We ran transition-state theory on HSE06-D3(BJ)//r2SCAN+rVV10 on HfCl4 adsorbed on a full inhibitor layer of (3-aminopropyl)triethoxysilane (bound by APTES → SiC9H22NO3* + H*; 1.7 per nm²), less one molecule per cell, on NH2/NH-terminated amorphous Si3N4 (4.3 NH2/nm², 4.3 NH/nm²) (10 Pa gas pressure, 1.16 nm² cell) (remark: not checked against measurements; one patch of a glass that a learned potential made; the slab has a lower form; with estimated vibrations) and found that its base-10 logarithm of the equilibrium fractional coverage of the intact adsorbate at 250 °C, without reactions is 0.0.

We ran transition-state theory on optB88-vdW//r2SCAN+rVV10 on the reaction O-H* + ZnEt2 → O-ZnEt* + C2H6 (ZnEt2 = diethylzinc) at a full inhibitor layer of butanethiol (bound by BuSH + OH* → C4H9S* + H2O; 3.3 per nm²) on amorphous HfO2 surface bearing 6.7 OH groups per nm² (10 Pa gas pressure, 1.19 nm² cell) (remark: not checked against measurements; one patch of a glass that a learned potential made; with estimated vibrations) and found that its log10(net TOF / s⁻¹) at 150 °C, without competing reactions is 1.9, its log10(net TOF / s⁻¹) at 250 °C, without competing reactions is 1.3 and its log10(net TOF / s⁻¹) at 350 °C, without competing reactions is 0.9.

When the reaction MoO2Br2 → MoO2Br* + Br* on Ru(0001) surface covered by disordered RuO2 with 3.8 OH/nm² (Ru native-oxide model) (10 Pa gas pressure, 1.57 nm² cell) is calculated with transition-state theory on rev-vdW-DF2//r2SCAN+rVV10 (remark: this method missed its lab check on sticking probabilities; includes a change of the surface's moments; its electronic state is in doubt; one patch of a glass that a learned potential made; the adsorbed molecule has a nearly broken bond; the saddle may be that of another motion; with estimated vibrations), the log10(k/s⁻¹) from the adsorbed state at 250 °C is 4.3.

When bis(1-dimethylamino-2-propoxo)copper adsorbed on a full inhibitor layer of (dimethylamino)trimethylsilane (bound by SiMe3(NMe2) + H* → SiC3H9* + C2H7N; 2.8 per nm²) on amorphous SiO2 surface bearing 4.1 OH groups per nm² (1.45 nm² periodic slab model) is calculated with transition-state theory on r2SCAN+rVV10 (remark: not checked against measurements; crowded by its periodic images; one patch of a glass that a learned potential made; the slab has a lower form; with estimated vibrations), the common logarithm of k_des in s⁻¹ for the molecularly adsorbed species leaving intact at 150 °C is 12.0.

We ran transition-state theory on rev-vdW-DF2//r2SCAN+rVV10 on the reaction Ru(EtCp)2 → C14H17Ru* + H* (by C-H scission, on the surface's metal atoms; Ru(EtCp)2 = bis(ethylcyclopentadienyl)ruthenium) at a full inhibitor layer of (dimethylamino)trimethylsilane (bound by SiMe3(NMe2) → SiC3H9* + C2H6N*; 1.1 per nm²), less one molecule per cell, on Ru(0001)-(2×2)-O (0.25 ML, hcp sites) (10 Pa gas pressure, 1.76 nm² cell) (remark: not checked against measurements; with estimated vibrations) and found that its Arrhenius activation energy at 250 °C, relative to the adsorbed state is 0.46 eV, its log10(k/s⁻¹) from the adsorbed state at 250 °C is 8.6, its log10 of the backward rate constant (s⁻¹) at 250 °C is 10.8 and its log10 γ (γ = reaction probability per collision) at 250 °C is 0.0.

When TiI4 adsorbed on a full inhibitor layer of aniline (bound by aniline → C6H6N* + ½ H2; 4.5 per nm²) on pristine TiN(100) (10 Pa gas pressure, 1.78 nm² cell) is calculated with transition-state theory on r2SCAN+rVV10 (remark: not checked against measurements; with estimated vibrations), the base-10 logarithm of the equilibrium fractional coverage of the intact adsorbate at 400 °C, without reactions is -10.6.

When the reaction [C4H9O3P]H* + Hf(OtBu)4 → [C4H9O3P]Hf(OtBu)3* + tBuOH (Hf(OtBu)4 = tetrakis(tert-butoxo)hafnium) at a full inhibitor layer of butylphosphonic acid (bound by BuPO3H2 → PC4H10O3* + ½ H2; 5.4 per nm²), less one molecule per cell, on bare Cu(111) slab (10 Pa gas pressure, 1.48 nm² cell) is calculated with transition-state theory on optB88-vdW//r2SCAN+rVV10 (remark: not checked against measurements; a chelated product may be lower; a product has no bond to the surface, and might desorb; the reference layer relaxed to a lower form; the separated products may be too high; with estimated vibrations), the base-10 logarithm of the product desorption rate constant in s⁻¹ at 250 °C is 10.8.

When tetrakis(dimethylamido)molybdenum adsorbed on a full inhibitor layer of aniline (bound by aniline → C6H6N* + ½ H2; 2.7 per nm²), less one molecule per cell, on bare W(110) (1.48 nm² cell) is calculated with r2SCAN+rVV10 (remark: not checked against measurements; its electronic state is in doubt), the non-dissociative adsorption energy (negative if bound) is -0.94 eV.

When the reaction C4H10O3P* + H2O → BuPO3H2 + OH* at a full inhibitor layer of butylphosphonic acid (bound by BuPO3H2 → PC4H10O3* + ½ H2; 5.4 per nm²) on bare Co(0001) slab (10 Pa gas pressure, 1.47 nm² cell) is calculated with transition-state theory on r2SCAN+rVV10 (remark: this method missed its lab check on layers' densities and losses; a structure isn't fully relaxed), the −kB d ln k_des/d(1/T) of the gaseous product at 250 °C is 1.27 eV, the log10(ν_des / s⁻¹) of the gaseous product at 250 °C is 22.1 and the base-10 logarithm of the product desorption rate constant in s⁻¹ at 250 °C is 9.9.

When MoCl5 adsorbed on a full inhibitor layer of acetic acid (bound by AcOH + OH* → C2H3O2* + H2O; 4.1 per nm²) on model native oxide of Mo: a-MoO3, 4.1 OH nm⁻² (1.46 nm² periodic slab model) is calculated with r2SCAN+rVV10 (remark: a structure isn't fully relaxed; one patch of a glass that a learned potential made; the reference layer relaxed to a lower form), the closest Mo···O contact, Mo of the molecule to O of the surface is 2.06 Å, the height of the precursor's Mo relative to the undisturbed layer's topmost non-H atom is 0.9 Å and the net Bader charge of the adsorbed molecule is -0.06 e.

When the reaction Si-H* + Mo(NtBu)2(NMe2)2 → Si-(Mo(NtBu)2(NMe2)2·H)* (Mo(NtBu)2(NMe2)2 = bis(tert-butylimido)bis(dimethylamido)molybdenum) on H-capped silicon (100)-(2×1) surface, one H on each atom of the dimers (2.36 nm² periodic slab model) is calculated with r2SCAN+rVV10, the H–N bond length of the newly formed bond in the product is 1.01 Å and the N–Si bond length of the newly formed bond in the product is 1.74 Å.